Formula; Symmetry; System; Theory; Computed bandgap [eV]
SnPbGe4Si10; Amm2; +1.5% biaxial strain in the (010) plane; evGW@r2SCAN; 0.68